crystal & case & method & remark & O 1s binding energy shift in the initial-state approximation, relative to the O mean in the pristine film [eV] & initial-state chemical shift of the O 1s XPS binding energy from the same atom's defect-free value [eV] \\
\hline
a-InGaZnO4 (low density, 4.75 g/cc) & O atom (bonded to 2 In, 1 Ga and 1 Zn; 3.26 Å from the defect) at an O vacancy (charge +2; the missing O was bonded to 1 In, 1 Ga and 1 Zn; nearest metals Zn at 2.0 Å, In at 2.3 Å, Ga at 2.9 Å, Zn at 3.2 Å and Ga at 3.3 Å) & DFT (r2SCAN) & not checked against measurements; a learned potential made the glass; without the cell's charged background, about 0.2 eV higher per unit of positive charge; with the core hole its sign may differ & 0.76 & 0.14 \\